Simulation summary

With rev-vdW-DF2//r²SCAN+rVV10, we obtain for the reaction Al(CF3COO)2* + F* + CF3COOH(g) → Al(CF3COO)3* + HF(g) at a top Al atom (originally bonded to 3 F and 3 O) on fluorine-passivated α-Al2O3(0001) with 10.2 fluorine atoms per nm² (in a rebuilt form of the surface, 1.37 nm² cell) (remark: not checked against measurements; a state may be metastable; the surface has many rebuilt forms, and lower ones may exist) a reaction energy of the ligand's uptake of 0.26 eV.

With HISS, we obtain for H_i near the o-Hf0.5Zr0.5O2(100)/a-Al2O3 interface (1.4 Å into the orthorhombic Hf0.5Zr0.5O2 from interface 1, bonded to 1 O + 1 Zr at charge +1, bonded to 2 Hf + 1 Zr at charge -2) (remark: one site in one model; the same calculation in HSE06 missed its lab check) a transition level above valence band of orthorhombic Hf0.5Zr0.5O2 (+1/-1) of 4.68 eV.

Calculations on a single Al adatom at a B step (with a triangular microfacet), with Co in every second site of its edge, of Al(111) with transition-state theory on PBEsol (remark: the same calculation in r2SCAN+rVV10 missed its lab check on barriers; the adatom is metastable, as it's lower once it enters or rearranges the surface; the clean slab's structure differs between functionals; the added element's arrangement is assumed; the prefactor is assumed, and may be tenfold off; only a scale, as the barrier is under 3 kT) yield a rate per path of descending the step by exchange (25 °C) of 8.4e+11 s⁻¹, a rate per path of descending the step by exchange (100 °C) of 1.2e+12 s⁻¹, a rate per path of descending the step by exchange (250 °C) of 1.9e+12 s⁻¹ and a rate per path of descending the step by exchange (400 °C) of 2.4e+12 s⁻¹.

Calculations on a Gd_Ga center in gallium antimonide (with the pure elements as reservoirs) with rev-vdW-DF2 with HSE06 band edges (remark: an unsure finite-size correction; the guest's 4f shell is frozen; not checked against measurements) yield a formation energy with Fermi level in mid gap of -0.09 eV and a most stable charge with Fermi level in mid gap of 0.00 e.

Calculations on N2H4 adsorbed on CH2CHCH2-precovered Ir(111) with 2.9 CH2CHCH2 per nm² (1.03 nm² cell) with rev-vdW-DF2 (remark: this method missed its lab check on clean surfaces) yield an adsorption energy (negative if bound) of -1.15 eV and a change in adsorption energy from the clean surface (positive if weaker) of 0.58 eV.

Calculations on InSb (F-43m) with Be on 6.25% of the In sites (9.0×10²⁰ cm⁻³) (periodic array of neutral dopants, at the undoped r2SCAN+rVV10 lattice, no spin-orbit coupling) with TASK on r²SCAN geometries (remark: the same calculation in HSE06 missed its lab check) yield a rise of the absorption edge of 0.678 eV, an optical effective mass of the holes of 0.399 m_e and a unscreened plasma energy of 1.77 eV.

With HSE06, we obtain for N on O's site next to Si on Hf's site in HfSiO4 [I41/amd] (in its lowest form at each charge) (remark: it may have changed its form; not checked against measurements) a change in formation energy at +2% biaxial strain in the (001) plane (charge +1, Fermi level at the valence band top) of 437 meV.

With DD-PBE0 on HSE06 geometries, we obtain for the N_i–Ge_Al pair in aluminum nitride (charge -1, spin 1/2, about Cs symmetry, nucleus: Al with 4 N at 1.87 to 1.89 Å, 3.21 Å from the atom with the most spin, mean of 2 alike) (remark: this charge is never the stable one; the isotropic part lacks core polarization) an isotropic ²⁷Al hyperfine coupling a of 8.38 MHz and an axial ²⁷Al hyperfine coupling b (A∥ = a + 2b) of 1.34 MHz.

Calculations on a wurtzite Al0.67Sc0.33N(0001) capacitor with short-circuited W(110) electrodes (8 cation planes thick, ordered alloy with zigzag chains of the rarer cation, bcc W strained to fit the film, abrupt single-domain model, with 2/3 N added for each outermost cation at its top interface, polarized toward the top interface) with PBEsol on r²SCAN+rVV10 geometries (remark: not checked against measurements; includes any change in the interface's reconstruction) yield an energy change from the stoichiometric interface (relative to N2 at 0 K, uncorrected) of -2.06 eV per N added.

Calculations on a K_i center in zinc-blende cadmium sulfide [F-43m] with r²SCAN with HSE06 band edges + a hydrogenic model with r²SCAN's band mass (remark: a lower state may be missing) yield a transition level above valence band (+1/0) of 2.08 eV and a transition level below conduction band (+1/0) of 0.03 eV.

Calculations on a C_O center in magnesium oxide (net spin 2 μB at charge 0 and 1 μB at charge -1) with HSE06 (remark: such values missed their lab check) yield an emission width at 0 K (electron capture at charge 0) of 0.68 eV.

Calculations on TaCl5(ads) → TaCl4(ads) + Cl(ads) on Al-terminated Al3Ta(110) at an Cl precoverage of 7.2 nm⁻² (1.4 nm² cell) with rev-vdW-DF2 (remark: this method missed its lab check on clean surfaces' barriers; the barrier may be far too high, as the path may not begin at the reactant's lowest pose; the surface itself rearranges; counts from the reactant's rearranged layer; may include a further rebuilding of the surface; DFT didn't follow the whole path; it binds differently on the clean surface) yield an energy of the transition state less that on the clean surface, both relative to the gas of 2.56 eV.

Calculations on a pair made of substitutional vanadium on the silicon site and substitutional aluminum on the silicon site in 4H-silicon carbide (4H polytype, charge 0, on the Si site with 4 C at 1.89 to 1.90 Å and the Si site with 4 C at 1.88 to 1.89 Å) with r²SCAN yield a Bader charge of Si (mean over 4 atoms 4.1 Å from the defect's centre) of 2.73 e, a Bader charge of C (one atom 4.5 Å from the defect's centre) of -2.73 e and a Bader charge of Si (one atom 4.6 Å from the defect's centre) of 2.73 e.

Calculations on a Ge_Y center in C-type yttrium oxide (on the Y site with 6 O neighbours at a mean 2.28 Å, net spin 0 μB at charge +1 and 1 μB at charge 0) with HSE06 (remark: one charge is never the lowest (negative U); the carrier changes its orbital on the way; one vibration describes it poorly; from an extrapolated curve; such barriers missed their lab check, and real ones can be far lower) yield a classical capture barrier from the configuration-coordinate curves (electron capture at charge +1) of 0.05 eV and a Marcus capture barrier (electron capture at charge +1) of 0.06 eV.

Calculations on the etch step (*O)3Si(NH2) + H2O(g) → (*O)2Si(NH2)(OH) + *OH (H2O breaking the Si-O back bond) on (101) α-cristobalite SiO2 bearing 4.9 NH2 groups per nm² (1.63 nm² cell) with HSE06-D3(BJ)//r²SCAN+rVV10 with a ωB97M-V cluster correction (remark: r2SCAN+rVV10 missed its lab check on barriers; the surface is metastable, as it has a lower form) yield an activation barrier (from the adsorbed state) of 1.79 eV, a transition-state energy (relative to the separated reactants) of 1.31 eV and a reverse barrier of 1.33 eV.

With r²SCAN, we obtain for Ag_i diffusion in alpha-beryllium oxide (path: the lowest for long-range travel within one plane, charge 0) (remark: a rival form or path lies close; the supercell may bias an open shell's anisotropy; not checked against measurements) a slope of the migration barrier with tensile biaxial strain in the (001) plane of -117 meV/%, a slope of the migration barrier with tensile strain under uniaxial stress along [100] (minimum over orientations) of -100 meV/% and a slope of the migration barrier with tensile strain under uniaxial stress along [100] (maximum over orientations) of 15 meV/%.

Calculations on the surface reaction (CH3)3CNH2(ads) → CH3C(CH2)(CH3)NH2(ads) + H(ads) on Mo(110) precovered with 2.3 ethylcyclopentadienyl groups per nm² (1.75 nm² cell) with optB88-vdW//rev-vdW-DF2 (remark: the same calculation in rev-vdW-DF2 missed its lab check on clean surfaces' barriers; the clean surface's cell may differ in width) yield an energy of the transition state less that on the clean surface, both relative to the gas of 0.65 eV.

With r²SCAN + one-dimensional multiphonon theory with HSE06 coupling, we obtain for the Li_i–Pt_Si pair in silicon (net spin 0 μB at charge +1 and 1 μB at charge 0) (remark: the spin is unsure; from an extrapolated curve; such values missed their lab check badly, and real capture can be far faster) a direct multiphonon capture cross-section at 300 K (hole capture at charge 0) of 8.1e-17 cm².

Calculations on a Pb_Sb center in antimonselite (antimony selenide) (on the 4c site with 6 Se neighbours at a mean 2.95 Å) with r²SCAN+rVV10 yield a Bader charge of the Pb atom (defect charge +1) of 0.97 e and a Bader charge of the Pb atom (defect charge -1) of 0.93 e.

Calculations on layered hexagonal ZnO co-doped with 16.7 cat% Li and 16.7 cat% Al, held flat (stress-free, one quasi-random Zn32Li8Al8O48 cell) with HSE06 on r²SCAN+rVV10 geometries (remark: not checked against measurements) yield a highest filled level relative to the wurtzite phase's (aligned at the anions) of 0.07 eV and a lowest empty level relative to the wurtzite phase's (aligned at the anions) of 0.09 eV.

Calculations on an ordered monolayer of the thiol C8H18S (R-SH → RS* + H*, R = octyl, H* on a surface anion) on adsorbate-free RuO2(110) (5.1 molecules per nm², 2 per cell) with optB88-vdW on rev-vdW-DF2 geometries (remark: not checked against measurements; r2SCAN+rVV10's magnetism here may be an artefact; noisy by about 0.05 eV) yield a work function of the uncoated surface of 5.75 eV.

Calculations on an In atom (with a share of the trapped electrons; neighbours O at 2.07, 2.17, 2.21 and 2.23 Å; nearest metal Zn at 3.04 Å; 1.83 Å from the defect) at an O vacancy with one H 3.8 Å away (charge -1; as H on metal; the missing O was bonded to 1 Ga and 2 Zn; the metals nearest to the vacant site are In at 1.6 Å, In at 1.8 Å, Zn at 1.9 Å, Zn at 3.5 Å and In at 3.6 Å) in amorphous oxide with a metal composition of In:Ga:Zn = 5:1:3 with r²SCAN (remark: a learned potential made the glass; it may ionize in a larger cell; metals trap two of the electrons, and in HSE06 such forms are almost never as stable as charge +1) yield a gain of s electrons in the atom's sphere (relative to the same atom without the defect) of 0.05.

Calculations on Ti substituting for Al at the Σ5 (310)[001] symmetric tilt grain boundary in θ-CuAl2 (1.1 solute atoms per nm²) with RPBE (remark: not checked against measurements; may include another fault beside the boundary) yield a segregation energy from the same sort of site in bulk CuAl2 (negative if bound) (most stable site) of -0.41 eV.

With LAK on r²SCAN geometries, we obtain for a Ga atom (bonded to 4 O; 3.84 Å from the defect) at interstitial H (charge -1; as H on metal; nearest metals Zn at 1.6 Å, In at 1.9 Å, Zn at 2.5 Å, Ga at 3.5 Å and Ga at 3.5 Å) in amorphous InGaZnO4 (remark: such values missed their lab check; a learned potential made the glass; usually not the lowest form at this charge) a quadrupole coupling C_Q of ⁷¹Ga of -18.7 MHz.